{"formula": "amorphous InGaZnO4", "case": "In atom (neighbours O at 2.11, 2.11, 2.12 and 2.17 Å; nearest metal Zn at 3.06 Å; 2.14 Å from the defect) at an O vacancy (charge +1; the missing O was bonded to 2 In, 1 Ga and 1 Zn; nearest metals In at 2.1 Å, In at 2.2 Å, Ga at 2.4 Å, Zn at 2.5 Å and In at 3.2 Å)", "xc": "HSE06 on r²SCAN geometries", "remark": "not checked against measurements; a learned potential made the glass; this method's Ga and In couplings were 30 to 70% too small in two measured radicals; the isotropic part lacks core polarization; this form is never the stable one in HSE06", "isotropic ¹¹⁵In hyperfine coupling [MHz]": 1419, "principal ¹¹⁵In hyperfine value (smallest in size) [MHz]": 1366, "principal ¹¹⁵In hyperfine value (middle in size) [MHz]": 1370, "principal ¹¹⁵In hyperfine value (largest in size) [MHz]": 1522}